{"formula": "Pd₂Ge(112̄1) (P6̄2m)/BaNbO₃(111) (Pm3̄m) stack", "xc": "r2SCAN+rVV10", "work of separation [J/m²]": 2.88, "shortest distance across [Å]": 2.67, "contact potential [eV]": 0.81}
{"formula": "La₃TaO₇(001) (Cmcm)/La₂Zr₂O₇(110) (Fd3̄m) junction", "xc": "r2SCAN+rVV10 with HSE06 band edges", "valence offset (film less substrate) [eV]": 0.57, "conduction offset (film less substrate) [eV]": -0.05}
{"formula": "amorphous HfSiO4 on GaN", "xc": "r2SCAN with hybrid band edges", "remark": "a learned potential made the glass; this method failed a lab check: barrier for electrons", "electron barrier [eV]": 2.919}
{"formula": "Zr₅Si₃(0001) (P6₃/mcm) contact to Ge(111) (Fd3̄m)", "xc": "r2SCAN+rVV10 with HSE06 band edges", "remark": "this method failed a lab check: a barrier's change between two metals on one substrate", "electron barrier [eV]": 0.37, "hole barrier [eV]": 0.30}
{"formula": "TiAl(110) (P4/mmm)/Ba₃Nb₂O₈(011̄2) (R3̄m) stack", "xc": "r2SCAN+rVV10", "shortest distance across [Å]": 1.92, "interface dipole [eV]": 1.86}
{"formula": "MoSe₂(0001) (P6₃/mmc)/BaF₂(111) (Fm3̄m) junction", "xc": "r2SCAN+rVV10 with HSE06 band edges", "valence offset (film less substrate) [eV]": 3.65, "conduction offset (film less substrate) [eV]": -3.78}
{"formula": "TiAl(110) (P4/mmm)/GaAs(100) (F4̄3m) stack", "xc": "r2SCAN+rVV10", "shortest distance across [Å]": 2.53, "interface dipole [eV]": -1.60}
{"formula": "P_Si at the C54-TiSi₂(111)/Si(001) interface", "case": "incorporated dose: 0.56x10^14 at/cm2", "xc": "r²SCAN", "remark": "an idealized interface; this method failed its lab check", "shift of the electron barrier (doped less clean) [eV]": -0.02}
{"formula": "TiN on ZnTe(001)", "xc": "r²SCAN", "interface energy [J/m²]": 1.50}
{"formula": "LaScO₃/BaTiO₃ heterostructure (substrate: LaScO₃(001))", "xc": "a dielectric-dependent hybrid + SOC", "hole barrier from the first layer into the second [eV]": -0.345, "theoretical first layer's gap [eV]": 6.168, "theoretical second layer's gap [eV]": 3.100}
{"formula": "Sc₂C(101̄0) (P3̄m1) contact to GdTaO₄(001) (P2/c)", "xc": "r2SCAN+rVV10 with HSE06 band edges", "remark": "this method failed a lab check: a barrier's change between two metals on one substrate; 4f levels left out", "electron barrier [eV]": 0.60, "hole barrier [eV]": 5.01}
{"formula": "Co(0001) bonded to rock salt-structured TaN(001)", "xc": "r2SCAN+rVV10", "spacing [Å]": 2.20}
{"formula": "Hf₃AlN(021) (Cmcm)/AgAlS₂(101) (I4̄2d) stack", "xc": "r2SCAN+rVV10", "remark": "this method failed a lab check: work of separation", "work of separation [J/m²]": 2.44}
{"formula": "Fd-3m Ge(110) on P-4m2 AlGaAs2(100) [zincblende (110)]", "xc": "r2SCAN+rVV10 with HSE06 band edges", "remark": "not checked against measurements", "valence offset (film less substrate) [eV]": 0.97, "conduction offset (film less substrate) [eV]": -0.11}
{"formula": "NiSb(101̄1) (P6₃/mmc) contact to BaZrO₃(100) (Pm3̄m)", "xc": "r2SCAN+rVV10 with HSE06 band edges", "remark": "this method failed a lab check: a barrier's change between two metals on one substrate", "electron barrier [eV]": 1.61, "hole barrier [eV]": 3.07}
{"formula": "Ti₀.₈La₀.₂O₁.₉ deposited on 4H-SiC", "xc": "r2SCAN with hybrid band edges", "remark": "a learned potential made the glass", "hole barrier [eV]": 1.97}